Computed values

According to r2SCAN, an O atom (bonded to 2 In, 1 Ga and 1 Zn; to 1 In, 1 Ga and 1 Zn without the defect; 2.41 Å from the defect) at interstitial H (charge -1; as a hydroxyl; nearest metals Zn at 2.2 Å, In at 2.5 Å, In at 2.6 Å, Ga at 2.7 Å and Zn at 2.7 Å) in amorphous multicomponent oxide with In, Ga and Zn cations in a mole ratio of 2:2:1 (remark: not checked against measurements; a learned potential made the glass; metals trap two of the electrons, and in HSE06 such forms are almost never as stable as charge +1; includes a lasting rearrangement of the glass; without the cell's charged background, about 0.2 eV higher per unit of positive charge; with the core hole its sign may differ) has an O 1s binding energy shift in the initial-state approximation, relative to the O mean in the pristine film of 0.55 eV and a ΔEB(O 1s, initial state) with respect to the same site in the defect-free cell of 0.16 eV.
At the r2SCAN level, an O atom (bonded to 1 In and 2 Ga; 3.24 Å from the defect) at an O vacancy (charge 0; the missing O was bonded to 1 In and 1 Ga; nearest metals In at 1.6 Å, Ga at 1.6 Å, In at 3.2 Å, Zn at 3.6 Å and Ga at 3.8 Å) in low-density amorphous InGaZnO4 (4.75 g/cm³) (remark: not checked against measurements; a learned potential made the glass; with the core hole its sign may differ) shows an O 1s binding energy shift in the initial-state approximation, relative to the O mean in the pristine film of -0.01 eV and a ΔEB(O 1s, initial state) with respect to the same site in the defect-free cell of -0.07 eV.
At the r2SCAN level, an O atom (bonded to 3 In and 1 Zn; 2.22 Å from the defect) at an O vacancy (charge +2; the missing O was bonded to 3 In; nearest metals In at 2.3 Å, In at 2.5 Å, In at 3.0 Å, In at 3.2 Å and In at 3.5 Å) in amorphous multicomponent oxide with In, Ga and Zn cations in a mole ratio of 10:1:1 (remark: not checked against measurements; a learned potential made the glass; without the cell's charged background, about 0.2 eV higher per unit of positive charge; with the core hole its sign may differ) shows an O 1s binding energy shift in the initial-state approximation, relative to the O mean in the pristine film of 0.43 eV and a ΔEB(O 1s, initial state) with respect to the same site in the defect-free cell of 0.38 eV.
At the r2SCAN level, an O atom (bonded to 4 Zn; 3.84 Å from the defect) at interstitial H (charge +1; as a hydroxyl; nearest metals Zn at 2.5 Å, Zn at 2.7 Å, In at 2.7 Å, Zn at 2.7 Å and Ga at 2.8 Å) in amorphous multicomponent oxide with In, Ga and Zn cations in a mole ratio of 1:3:6 (remark: not checked against measurements; a learned potential made the glass; includes a lasting rearrangement of the glass; without the cell's charged background, about 0.2 eV higher per unit of positive charge; with the core hole its sign may differ) shows an O 1s binding energy shift in the initial-state approximation, relative to the O mean in the pristine film of 0.36 eV and a ΔEB(O 1s, initial state) with respect to the same site in the defect-free cell of -0.07 eV.
At the r2SCAN level, an O atom (bonded to 3 Ga; 2.73 Å from the defect) at interstitial H (charge -1; as H on metal; nearest metals Ga at 1.6 Å, Ga at 2.1 Å, Ga at 3.0 Å, Ga at 3.1 Å and Zn at 3.3 Å) in amorphous Ga-Zn oxide (Ga:Zn = 5:1) (remark: not checked against measurements; a learned potential made the glass; usually not the lowest form at this charge; includes a lasting rearrangement of the glass; without the cell's charged background, about 0.2 eV higher per unit of positive charge; with the core hole its sign may differ) shows an O 1s binding energy shift in the initial-state approximation, relative to the O mean in the pristine film of 0.49 eV and a ΔEB(O 1s, initial state) with respect to the same site in the defect-free cell of 0.02 eV.
According to r2SCAN, an O atom (neighbours Zn at 2.08 Å (which has 4 O), In at 2.11 Å (5 O), In at 2.23 Å (6 O), In at 2.25 Å (5 O)) in non-crystalline In-Zn oxide of metal composition In:Zn = 1:1 (defect-free, melt-quenched sample 2) (remark: not checked against measurements; a learned potential made the glass) has an O 1s binding energy shift in the initial-state approximation, relative to the O mean in the pristine film of 0.41 eV.
According to r2SCAN, an O atom (bonded to 1 In, 1 Ga and 1 Zn; 3.93 Å from the defect) at interstitial H (charge +1; as a hydroxyl; nearest metals Zn at 2.5 Å, Ga at 2.5 Å, In at 2.6 Å, Ga at 2.7 Å and In at 2.8 Å) in amorphous multicomponent oxide with In, Ga and Zn cations in a mole ratio of 2:1:1 (remark: not checked against measurements; a learned potential made the glass; without the cell's charged background, about 0.2 eV higher per unit of positive charge; with the core hole its sign may differ) has an O 1s binding energy shift in the initial-state approximation, relative to the O mean in the pristine film of -0.16 eV and a ΔEB(O 1s, initial state) with respect to the same site in the defect-free cell of 0.05 eV.
According to r2SCAN, an O atom (bonded to 4 In; 3.27 Å from the defect) at an O vacancy (charge 0; the missing O was bonded to 3 In and 1 Zn; nearest metals Zn at 1.5 Å, In at 2.0 Å, In at 2.4 Å, In at 2.7 Å and In at 3.4 Å) in amorphous multicomponent oxide with In, Ga and Zn cations in a mole ratio of 3:1:2 (remark: not checked against measurements; a learned potential made the glass; includes a lasting rearrangement of the glass; with the core hole its sign may differ) has an O 1s binding energy shift in the initial-state approximation, relative to the O mean in the pristine film of -0.10 eV and a ΔEB(O 1s, initial state) with respect to the same site in the defect-free cell of 0.02 eV.
At the r2SCAN level, an O atom (bonded to 2 In and 2 Zn; to 2 In and 1 Zn without the defect; 3.08 Å from the defect) at interstitial H (charge -1; as H on metal; nearest metals In at 2.0 Å, In at 2.0 Å, In at 2.3 Å, Zn at 3.0 Å and Zn at 3.0 Å) in amorphous multicomponent oxide with In, Ga and Zn cations in a mole ratio of 4:2:3 (remark: not checked against measurements; a learned potential made the glass; usually not the lowest form at this charge; includes a lasting rearrangement of the glass; without the cell's charged background, about 0.2 eV higher per unit of positive charge; with the core hole its sign may differ) shows an O 1s binding energy shift in the initial-state approximation, relative to the O mean in the pristine film of 0.09 eV and a ΔEB(O 1s, initial state) with respect to the same site in the defect-free cell of 0.28 eV.
According to r2SCAN, an O atom (bonded to 2 Ga and 1 Zn; 3.12 Å from the defect) at an O vacancy (charge +2; the missing O was bonded to 1 In, 1 Ga and 2 Zn; nearest metals In at 2.4 Å, Zn at 2.5 Å, Zn at 2.8 Å, Ga at 3.0 Å and Ga at 3.3 Å) in amorphous multicomponent oxide with In, Ga and Zn cations in a mole ratio of 1:3:2 (remark: not checked against measurements; a learned potential made the glass; without the cell's charged background, about 0.2 eV higher per unit of positive charge; with the core hole its sign may differ) has an O 1s binding energy shift in the initial-state approximation, relative to the O mean in the pristine film of 0.44 eV and a ΔEB(O 1s, initial state) with respect to the same site in the defect-free cell of 0.23 eV.